Relaxed structures from a DFT study of an In vacancy near the interface of pseudomorphic In0.5Ga0.5As on InP(001)

They can include metastable forms and reference structures, such as a clean host or a free molecule. Learned potentials proposed many of the starting structures, and made any amorphous part.

A periodic cell (As112Ga48In143P80, charge -1, net moment 2 μB), relaxed in HSE06:
383
Lattice="11.8138 11.8138 0 -11.8138 11.8138 0 0 0 35.5036" pbc="T T T"
As -1.536 1.569 0.75
As 1.535 22.06 0.75
As 1.534 4.338 0.75
As -7.441 7.475 0.752
As -1.537 7.475 0.753
As 4.371 7.476 0.753
As -4.372 10.245 0.753
As 1.533 10.249 0.756
As 7.441 10.247 0.75
As -7.442 13.382 0.75
As -1.534 13.38 0.756
As 4.371 13.384 0.753
As -4.372 16.153 0.753
As 1.536 16.154 0.753
As 7.44 16.154 0.752
As -1.535 19.29 0.75
In 0 0.001 2.188
Ga -2.954 2.953 2.238
Ga 2.952 2.953 2.238
In -5.907 5.907 2.193
In -0.002 5.905 2.189
In 5.906 5.908 2.192
Ga -8.86 8.861 2.238
Ga -2.956 8.858 2.242
Ga 2.952 8.861 2.241
Ga 8.861 8.862 2.238
In -5.908 11.813 2.189
In 0 11.814 2.201
In 5.907 11.815 2.189
Ga -2.953 14.768 2.241
Ga 2.955 14.771 2.242
In 0.001 17.724 2.189
As -1.598 4.45 3.683
As 4.308 4.451 3.683
As -4.311 7.359 3.691
As 1.596 7.357 3.682
As -7.505 10.361 3.683
As -1.598 10.352 3.691
As 4.31 10.362 3.683
As 10.217 10.362 3.682
As -10.217 13.267 3.682
As -4.311 13.266 3.683
As 1.597 13.277 3.691
As 7.504 13.268 3.683
As -1.597 16.272 3.682
As 4.31 16.27 3.691
As -4.309 19.178 3.683
As 1.597 19.178 3.683
In -0.002 2.949 5.136
In -0.003 8.845 5.143
In -5.91 8.862 5.139
In 5.908 8.864 5.135
In -5.908 14.765 5.135
In 0.003 14.784 5.143
In 5.909 14.766 5.138
In 0.001 20.68 5.136
Ga -2.953 5.9 5.18
Ga 2.95 5.903 5.176
Ga -8.862 11.814 5.177
Ga -2.954 11.814 5.176
Ga 2.953 11.815 5.176
Ga 8.861 11.815 5.177
Ga -2.951 17.725 5.176
Ga 2.952 17.729 5.18
As -4.317 4.416 6.634
As 1.584 4.416 6.626
As -1.579 7.366 6.64
As 4.322 7.39 6.617
As -10.232 10.335 6.629
As -4.322 10.327 6.628
As 1.581 10.327 6.617
As 7.492 10.333 6.626
As -7.493 13.296 6.626
As -1.581 13.302 6.617
As 4.322 13.302 6.628
As 10.232 13.294 6.629
As -4.322 16.239 6.617
As 1.578 16.263 6.641
As -1.584 19.213 6.626
As 4.317 19.213 6.634
In 0 0.001 8.114
Ga 2.951 2.949 8.104
In -5.907 5.907 8.094
In -0.005 5.867 8.128
In 5.906 5.908 8.092
Ga -8.865 8.874 8.113
Ga -2.95 8.852 8.095
Ga 2.945 8.852 8.089
Ga 8.862 8.866 8.105
In -5.906 11.817 8.102
In 0 11.814 8.089
In 5.905 11.811 8.102
Ga -2.945 14.777 8.089
Ga 2.949 14.777 8.095
Ga 8.864 14.754 8.113
In 0.004 17.763 8.128
As -1.574 4.366 9.617
As 4.32 4.427 9.558
As -4.305 7.37 9.562
As 1.592 7.369 9.561
As -7.496 10.341 9.578
As -1.586 10.332 9.555
As 4.301 10.332 9.552
As 10.212 10.347 9.577
As -10.212 13.281 9.577
As -4.301 13.296 9.552
As 1.585 13.297 9.555
As 7.495 13.288 9.578
As -1.592 16.26 9.561
As 4.305 16.259 9.562
As -4.321 19.201 9.558
As 1.574 19.263 9.618
Ga -2.948 5.884 11.037
Ga 2.941 5.88 11.039
In 0 8.848 11.027
In 5.883 8.85 11.027
In -5.894 8.857 11.03
Ga -2.944 11.814 11.024
Ga 2.944 11.814 11.024
In -5.884 14.779 11.026
In -0.001 14.78 11.027
In 5.893 14.771 11.03
Ga -2.941 17.749 11.039
Ga 2.947 17.745 11.037
In 0.012 2.859 11.134
Ga -8.84 11.834 11.072
Ga 8.839 11.794 11.072
In -0.011 20.771 11.136
As -4.323 4.421 12.498
As 1.608 4.4 12.52
As -1.576 7.359 12.494
As 4.308 7.36 12.492
As -4.307 10.343 12.491
As 1.58 10.339 12.491
As 7.454 10.319 12.496
As -7.454 13.309 12.495
As -1.581 13.289 12.491
As 4.306 13.286 12.491
As -4.309 16.268 12.492
As 1.576 16.27 12.494
As -1.608 19.229 12.52
As 4.322 19.208 12.498
As -10.233 10.473 12.609
As 10.231 13.159 12.606
Ga -2.944 8.85 13.936
Ga 2.946 8.849 13.944
Ga -2.946 14.779 13.944
Ga 2.943 14.779 13.936
In -5.907 5.907 13.984
In -0.001 5.868 13.979
In 5.906 5.907 13.986
Ga -8.853 8.904 13.958
Ga 8.886 8.943 14.013
In -5.897 11.811 13.977
In 0 11.814 13.979
In 5.897 11.817 13.977
Ga -8.887 14.685 14.012
Ga 8.851 14.725 13.959
In 0 17.76 13.98
As 10.334 10.583 15.126
As -10.334 13.044 15.125
As -1.583 4.358 15.427
As 4.312 4.393 15.419
As -4.292 7.391 15.425
As 1.592 7.385 15.421
As -7.474 10.32 15.443
As -1.593 10.309 15.424
As 4.301 10.309 15.423
As -4.301 13.319 15.423
As 1.592 13.319 15.424
As 7.474 13.308 15.443
As -1.593 16.243 15.421
As 4.291 16.237 15.425
As -4.313 19.234 15.419
As 1.582 19.27 15.427
In 0.075 2.773 16.75
Ga 8.908 11.747 16.769
Ga -8.908 11.88 16.768
In -0.076 20.854 16.75
Ga -2.934 5.874 16.855
Ga 2.948 5.874 16.863
In 0.004 8.846 16.909
In -5.888 8.854 16.913
In 5.899 8.852 16.919
Ga -2.948 11.817 16.861
Ga 2.948 11.811 16.861
In -5.901 14.776 16.919
In -0.004 14.782 16.909
In 5.887 14.773 16.913
Ga -2.949 17.754 16.863
Ga 2.933 17.754 16.855
As 1.507 4.438 18.269
As -4.374 4.516 18.343
As -1.533 7.277 18.341
As 4.357 7.278 18.343
As -4.359 10.427 18.349
As 1.531 10.423 18.346
As 7.451 10.432 18.315
As -10.279 10.451 18.289
As -7.452 13.195 18.314
As -1.532 13.205 18.346
As 4.358 13.201 18.349
As 10.277 13.176 18.289
As -4.358 16.349 18.343
As 1.532 16.351 18.341
As 4.374 19.112 18.343
As -1.508 19.189 18.269
In 0 0 19.904
In -2.932 2.93 19.859
In -5.907 5.907 19.939
In 0.012 5.853 19.898
In 5.906 5.907 19.942
In -8.882 8.884 19.86
In -2.945 8.852 19.897
In 2.951 8.851 19.898
In 8.86 8.866 19.873
In -5.919 11.819 19.924
In 0 11.814 19.944
In 5.919 11.81 19.924
In -8.861 14.762 19.873
In -2.952 14.777 19.898
In 2.944 14.776 19.897
In -0.012 17.775 19.898
P 1.468 1.494 21.381
P -1.471 4.394 21.382
P -4.436 7.403 21.397
P 1.462 7.375 21.373
P 7.382 7.411 21.388
P -7.386 10.318 21.382
P -1.468 10.312 21.398
P 4.439 10.316 21.387
P -4.44 13.311 21.387
P 1.467 13.316 21.398
P 7.385 13.31 21.382
P -7.383 16.217 21.387
P 4.435 16.225 21.397
P -1.463 16.253 21.373
P 1.471 19.234 21.382
P -1.469 22.134 21.381
In -2.949 5.897 22.838
In 2.952 5.901 22.843
In -8.865 11.817 22.839
In -2.957 11.815 22.844
In 2.956 11.813 22.844
In 8.864 11.811 22.839
In -2.953 17.727 22.843
In 2.948 17.731 22.838
In 0.003 2.946 22.876
In 0.004 8.841 22.873
In -5.914 8.865 22.876
In 5.909 8.862 22.88
In -5.91 14.766 22.88
In -0.004 14.787 22.873
In 5.913 14.763 22.876
In -0.004 20.682 22.876
P -4.424 4.435 24.34
P 1.48 4.433 24.341
P -1.483 7.37 24.34
P 4.424 7.375 24.338
P -10.333 10.346 24.342
P -4.428 10.344 24.34
P 1.482 10.336 24.333
P 7.39 10.346 24.341
P -7.391 13.282 24.341
P -1.482 13.292 24.333
P 4.427 13.284 24.34
P 10.332 13.282 24.342
P -4.425 16.252 24.338
P 1.482 16.258 24.34
P -1.481 19.195 24.342
P 4.423 19.193 24.34
In 0 0 25.815
In -2.952 2.952 25.813
In 2.953 2.953 25.813
In -5.907 5.907 25.809
In 0 5.903 25.814
In 5.906 5.907 25.812
In -8.862 8.863 25.813
In -2.954 8.859 25.808
In 2.954 8.859 25.811
In 8.86 8.862 25.813
In -5.909 11.815 25.813
In 0 11.814 25.801
In 5.908 11.814 25.813
In -2.955 14.769 25.811
In 2.954 14.769 25.808
In -0.001 17.725 25.814
P 1.475 1.477 27.294
P -1.476 4.429 27.293
P 4.431 4.431 27.291
P -4.432 7.383 27.289
P 1.475 7.383 27.29
P 7.381 7.384 27.291
P -7.383 10.338 27.293
P -1.475 10.339 27.284
P 4.431 10.337 27.29
P 10.338 10.338 27.294
P -4.432 13.292 27.29
P 1.475 13.29 27.284
P 7.382 13.291 27.293
P -1.476 16.245 27.29
P 4.431 16.245 27.289
P 1.475 19.199 27.293
In 0 2.954 28.766
In -2.954 5.908 28.764
In 2.953 5.907 28.765
In -5.907 8.86 28.763
In -0.001 8.862 28.76
In 5.906 8.86 28.764
In -8.86 11.814 28.766
In -2.953 11.814 28.762
In 2.952 11.815 28.762
In 8.859 11.814 28.766
In -5.907 14.768 28.764
In 0 14.766 28.76
In 5.906 14.768 28.763
In -2.954 17.721 28.765
In 2.953 17.721 28.764
In -0.001 20.675 28.766
P -1.483 1.484 30.243
P -4.426 4.424 30.241
P 1.482 4.425 30.243
P -7.389 7.391 30.241
P -1.482 7.393 30.24
P 4.424 7.391 30.243
P -10.332 10.33 30.243
P -4.424 10.331 30.24
P 1.481 10.331 30.24
P 7.387 10.33 30.243
P -7.388 13.298 30.243
P -1.482 13.297 30.24
P 4.423 13.298 30.24
P -4.425 16.237 30.243
P 1.481 16.236 30.24
P -1.482 19.204 30.243
In 0 0 31.698
In -2.955 2.955 31.734
In 2.954 2.954 31.735
In -5.907 5.907 31.698
In -0.001 5.91 31.698
In 5.906 5.907 31.698
In -8.86 8.86 31.734
In -2.953 8.861 31.734
In 2.952 8.862 31.735
In 8.859 8.86 31.735
In -5.906 11.814 31.698
In 0 11.814 31.698
In 5.905 11.814 31.698
In -2.953 14.767 31.735
In 2.952 14.767 31.734
In 0 17.719 31.698
P -1.472 4.453 33.194
P 4.436 4.452 33.196
P -4.436 7.363 33.194
P 1.469 7.365 33.196
P -7.377 10.358 33.194
P -1.471 10.359 33.195
P 4.434 10.359 33.196
P 10.342 10.358 33.194
P -10.343 13.27 33.194
P -4.435 13.269 33.196
P 1.47 13.27 33.195
P 7.376 13.271 33.194
P -1.47 16.264 33.197
P 4.435 16.265 33.194
P -4.437 19.176 33.196
P 1.471 19.176 33.194
In -0.001 2.954 34.648
In -5.907 8.86 34.65
In 5.906 8.861 34.65
In 5.906 14.768 34.65
In 0 20.674 34.648
In -2.955 5.908 34.696
In 2.953 5.908 34.696
In -0.001 8.863 34.653
In -8.86 11.814 34.694
In -2.953 11.814 34.698
In 2.952 11.815 34.698
In 8.859 11.815 34.694
In -5.907 14.768 34.65
In 0 14.766 34.653
In -2.954 17.721 34.696
In 2.954 17.721 34.696

A periodic cell (As112Ga48In143P80, charge -2, net moment 1 μB), relaxed in HSE06:
383
Lattice="11.8138 11.8138 0 -11.8138 11.8138 0 0 0 35.5036" pbc="T T T"
As -1.538 1.573 0.752
As 1.532 4.343 0.751
As -7.445 7.48 0.752
As -1.538 7.479 0.754
As 4.37 7.48 0.753
As -4.375 10.252 0.751
As 1.532 10.254 0.756
As 7.439 10.251 0.752
As -7.444 13.386 0.751
As -1.537 13.387 0.754
As 4.369 13.388 0.754
As -4.374 16.159 0.752
As 1.532 16.159 0.752
As 7.437 16.159 0.754
As -1.538 19.295 0.751
As 1.531 22.065 0.75
In -0.002 0.006 2.194
Ga -2.957 2.959 2.243
Ga 2.95 2.958 2.242
In -5.911 5.914 2.196
In -0.003 5.91 2.194
In 5.906 5.913 2.195
Ga -8.864 8.867 2.24
Ga -2.958 8.867 2.242
Ga 2.951 8.866 2.243
Ga 8.859 8.868 2.242
In -5.91 11.819 2.193
In -0.003 11.823 2.2
In 5.906 11.821 2.194
Ga -2.956 14.775 2.242
Ga 2.95 14.776 2.243
In -0.002 17.73 2.193
As -1.6 4.458 3.685
As 4.307 4.457 3.683
As -4.316 7.37 3.686
As 1.595 7.366 3.683
As -7.509 10.367 3.683
As -1.6 10.363 3.687
As 4.308 10.367 3.685
As 10.213 10.369 3.685
As -10.221 13.275 3.685
As -4.314 13.276 3.683
As 1.593 13.282 3.69
As 7.502 13.275 3.686
As -1.6 16.278 3.684
As 4.303 16.277 3.688
As -4.311 19.184 3.685
As 1.592 19.187 3.685
In -0.007 2.956 5.145
In -5.916 8.87 5.143
In -0.005 8.86 5.142
In 5.908 8.872 5.142
In -5.911 14.773 5.143
In -0.001 14.789 5.146
In 5.903 14.775 5.139
In -0.003 20.687 5.144
Ga -2.959 5.914 5.178
Ga 2.95 5.91 5.18
Ga -8.865 11.821 5.181
Ga -2.958 11.822 5.177
Ga 2.952 11.823 5.18
Ga 8.861 11.826 5.186
Ga -2.952 17.734 5.183
Ga 2.947 17.736 5.183
As -4.327 4.432 6.622
As 1.582 4.427 6.625
As -1.584 7.386 6.63
As 4.323 7.396 6.621
As -10.237 10.346 6.63
As -4.329 10.34 6.626
As 1.584 10.333 6.62
As 7.49 10.342 6.629
As -7.499 13.306 6.628
As -1.583 13.306 6.62
As 4.318 13.307 6.627
As 10.228 13.304 6.636
As -4.324 16.247 6.622
As 1.573 16.269 6.64
As -1.589 19.223 6.632
As 4.309 19.221 6.635
In 0.001 0.011 8.13
Ga -2.963 2.964 8.111
Ga 2.938 2.954 8.114
In -5.912 5.916 8.096
In -0.009 5.889 8.118
In 5.908 5.918 8.104
Ga -8.874 8.883 8.116
Ga -2.957 8.864 8.093
Ga 2.951 8.861 8.1
Ga 8.868 8.888 8.121
In -5.916 11.824 8.107
In 0.001 11.819 8.095
In 5.911 11.829 8.111
Ga -2.948 14.781 8.095
Ga 2.947 14.784 8.097
In 0.001 17.769 8.132
As -1.583 4.405 9.585
As 4.317 4.435 9.558
As -4.318 7.391 9.558
As 1.594 7.376 9.56
As -1.587 10.336 9.556
As 4.315 10.337 9.559
As -7.513 10.355 9.581
As 10.193 10.384 9.59
As -10.244 13.324 9.592
As -4.307 13.301 9.555
As 1.589 13.3 9.559
As 7.498 13.301 9.57
As -1.593 16.262 9.564
As 4.3 16.265 9.562
As -4.316 19.212 9.564
As 1.565 19.271 9.62
Ga -2.96 5.893 11.022
Ga 2.934 5.881 11.049
In 0 8.85 11.031
In -5.911 8.867 11.032
Ga -2.949 11.816 11.025
Ga 2.957 11.819 11.029
In -5.895 14.781 11.032
In 0 14.782 11.031
In 5.904 14.784 11.024
Ga -2.941 17.753 11.046
Ga 2.942 17.751 11.037
In 5.914 8.877 11.052
Ga -8.867 11.861 11.065
Ga 8.91 11.923 11.127
In -0.038 20.781 11.127
In -0.108 2.855 11.151
As -4.311 4.425 12.492
As 1.583 4.387 12.488
As -1.577 7.356 12.491
As 4.318 7.369 12.487
As -4.312 10.344 12.492
As 1.587 10.341 12.489
As 7.507 10.348 12.492
As -7.468 13.312 12.5
As -1.582 13.289 12.492
As 4.326 13.284 12.492
As -4.313 16.268 12.494
As 1.581 16.267 12.498
As -1.609 19.227 12.529
As 4.317 19.207 12.505
As -10.227 10.448 12.595
As 10.403 13.05 12.714
Ga 8.93 14.668 13.842
Ga -2.944 8.845 13.931
Ga 2.955 8.849 13.944
Ga -2.95 14.778 13.945
Ga 2.959 14.773 13.932
In -5.897 5.898 13.971
In 0.006 5.857 13.974
In 5.9 5.907 13.992
Ga -8.86 8.893 13.972
Ga 8.907 8.954 14.042
In -5.91 11.809 13.976
In 0.004 11.813 13.978
In 5.931 11.812 13.979
Ga -8.923 14.685 14.008
In 0.006 17.76 13.983
As -10.348 13.024 15.127
As 10.403 10.528 15.17
As -1.591 4.342 15.396
As 4.298 4.387 15.411
As -4.29 7.386 15.422
As 1.596 7.384 15.415
As -7.48 10.317 15.45
As -1.593 10.308 15.421
As 4.314 10.31 15.419
As -4.308 13.315 15.422
As 1.6 13.316 15.422
As 7.531 13.305 15.412
As -1.592 16.238 15.422
As 4.312 16.222 15.425
As -4.31 19.225 15.42
As 1.583 19.255 15.45
In 0.068 2.771 16.731
Ga -2.922 5.856 16.834
Ga 8.939 11.715 16.75
Ga -8.924 11.878 16.773
In -0.108 20.793 16.804
Ga 2.946 5.87 16.86
In -5.888 8.847 16.907
In 0.006 8.842 16.903
In 5.907 8.847 16.918
Ga -2.951 11.813 16.858
Ga 2.959 11.806 16.857
In 5.928 14.745 16.883
In -5.919 14.767 16.913
In 0 14.777 16.906
Ga -2.958 17.739 16.869
Ga 2.947 17.736 16.85
As 1.503 4.432 18.264
As -4.364 4.506 18.334
As -1.531 7.269 18.332
As 4.359 7.274 18.341
As -10.278 10.425 18.296
As -4.359 10.42 18.348
As 1.535 10.419 18.341
As 7.461 10.426 18.314
As -7.456 13.182 18.321
As -1.53 13.2 18.344
As 4.378 13.196 18.338
As 10.284 13.165 18.286
As -4.37 16.331 18.343
As 1.541 16.338 18.344
As -1.518 19.133 18.315
As 4.379 19.101 18.345
In 8.89 14.732 19.85
In 0.014 5.848 19.891
In -2.941 8.843 19.889
In 2.953 8.846 19.893
In -5.918 11.811 19.924
In 0.003 11.808 19.939
In 5.925 11.797 19.918
In -8.865 14.757 19.867
In -2.955 14.767 19.896
In 2.959 14.763 19.888
In -5.91 17.714 19.94
In -0.005 17.74 19.921
In 5.917 17.708 19.93
In -2.956 20.669 19.875
In 2.936 20.688 19.862
In 0.006 23.617 19.896
P 1.47 1.486 21.382
P -1.469 4.388 21.38
P -4.431 7.395 21.395
P 1.463 7.371 21.373
P 7.378 7.4 21.394
P -7.381 10.308 21.388
P -1.466 10.306 21.396
P 4.44 10.31 21.388
P -4.439 13.302 21.392
P 1.474 13.308 21.396
P 7.389 13.304 21.38
P -7.385 16.211 21.389
P -1.466 16.228 21.39
P 4.442 16.217 21.395
P 1.476 19.221 21.388
P -1.466 22.126 21.381
In -2.945 5.89 22.834
In 2.952 5.896 22.84
In -8.863 11.81 22.835
In -2.954 11.807 22.843
In 2.959 11.806 22.842
In 8.867 11.804 22.833
In -2.954 17.718 22.844
In 2.955 17.721 22.838
In 0.004 2.939 22.871
In 0.005 8.837 22.87
In -5.908 8.856 22.875
In 5.908 8.855 22.88
In -5.911 14.76 22.878
In 0.001 14.769 22.879
In 5.918 14.755 22.872
In -0.002 20.674 22.873
P -4.421 4.43 24.34
P 1.48 4.428 24.342
P -1.482 7.365 24.34
P 4.422 7.37 24.34
P -10.331 10.34 24.341
P -4.425 10.338 24.343
P 1.482 10.331 24.335
P 7.391 10.341 24.341
P -7.39 13.276 24.343
P -1.481 13.28 24.34
P 4.429 13.279 24.34
P 10.332 13.277 24.341
P -4.427 16.245 24.341
P 1.485 16.25 24.342
P -1.48 19.188 24.342
P 4.427 19.186 24.343
In -5.904 5.902 25.809
In 0.001 5.899 25.812
In -8.86 8.858 25.81
In -2.952 8.853 25.809
In 2.954 8.855 25.811
In -5.907 11.81 25.812
In 0.002 11.806 25.805
In 5.909 11.809 25.812
In -8.861 14.762 25.811
In -2.954 14.763 25.811
In 2.957 14.764 25.809
In 8.863 14.761 25.811
In -5.908 17.716 25.811
In 0.001 17.719 25.812
In -2.953 20.671 25.811
In 0.001 23.623 25.811
P 1.474 1.474 27.294
P -1.476 4.426 27.294
P -4.431 7.38 27.292
P 1.474 7.38 27.293
P 7.381 7.381 27.291
P -7.382 10.334 27.293
P -1.475 10.333 27.289
P 4.431 10.334 27.291
P -4.432 13.287 27.292
P 1.476 13.286 27.287
P 7.382 13.288 27.293
P -7.384 16.241 27.293
P -1.476 16.241 27.291
P 4.433 16.241 27.291
P 1.476 19.196 27.293
P -1.476 22.149 27.293
In 0 2.951 28.765
In -2.953 5.905 28.765
In 2.953 5.905 28.765
In -5.906 8.858 28.764
In 0 8.858 28.764
In 5.906 8.858 28.764
In -8.86 11.812 28.765
In -2.952 11.811 28.763
In 2.953 11.812 28.763
In 8.86 11.812 28.765
In -5.907 14.766 28.764
In 0.001 14.764 28.76
In 5.907 14.765 28.764
In -2.954 17.719 28.763
In 2.954 17.719 28.764
In 0 20.673 28.764
P -1.483 1.484 30.244
P 1.48 4.423 30.244
P -7.389 7.39 30.242
P -1.483 7.391 30.243
P 4.423 7.391 30.243
P -4.425 10.329 30.242
P 1.481 10.33 30.242
P 7.387 10.33 30.243
P -7.389 13.297 30.243
P -1.482 13.297 30.241
P 4.423 13.297 30.242
P -4.426 16.237 30.242
P 1.481 16.236 30.241
P 7.387 16.237 30.243
P -1.483 19.204 30.242
P 1.481 22.144 30.243
In -0.001 0.001 31.699
In -2.955 2.954 31.737
In 2.953 2.954 31.736
In -5.907 5.908 31.7
In -0.001 5.909 31.701
In 5.906 5.908 31.699
In -8.861 8.861 31.735
In -2.954 8.861 31.736
In 2.952 8.862 31.736
In 8.859 8.861 31.735
In -5.907 11.814 31.699
In 0 11.815 31.699
In 5.905 11.815 31.7
In -2.953 14.768 31.734
In 2.952 14.768 31.735
In -0.001 17.721 31.697
P -1.473 4.454 33.196
P 4.435 4.454 33.195
P -4.438 7.365 33.196
P 1.469 7.366 33.197
P -7.379 10.36 33.194
P -1.472 10.361 33.196
P 4.433 10.361 33.196
P 10.341 10.36 33.194
P -10.345 13.272 33.195
P -4.437 13.272 33.195
P 1.469 13.272 33.196
P 7.375 13.272 33.196
P -1.472 16.267 33.194
P 4.434 16.267 33.195
P -4.438 19.179 33.195
P 1.469 19.178 33.194
In -0.002 2.956 34.652
In -2.956 5.91 34.699
In 2.952 5.91 34.699
In -5.909 8.864 34.652
In -0.002 8.865 34.655
In 5.905 8.864 34.652
In -8.862 11.817 34.697
In -2.954 11.818 34.698
In 2.952 11.818 34.7
In 8.859 11.817 34.698
In -5.908 14.771 34.652
In -0.002 14.771 34.653
In 5.905 14.771 34.653
In -2.954 17.724 34.697
In 2.952 17.724 34.697
In -0.001 20.677 34.65
